r²SCAN+rVV10 run on (111)-oriented Si surface capped with H atoms, reaction Si2H6(g) + H* → Si2H5* + H2(g) (exchange with a surface group; the molecule's Si atom gives one of its own H atoms to the leaving group, and takes the surface's) at a surface Si atom, cell area 1.15 nm² finished: Si-Si distance at the transition state (a bond that the reaction forms) = 4.36 Å, saddle-point distance R(Si···H) of the bond formed in the reaction = 3.16 Å, H-H distance at the transition state (a bond that the reaction forms) = 1.06 Å, Si-H distance at the transition state (a bond that the reaction breaks, shortest of 3) = 1.49 Å, Si-H distance at the transition state (a bond that the reaction breaks, longest of 3) = 1.65 Å, imaginary wavenumber of the transition state (lower limit) = 738 cm⁻¹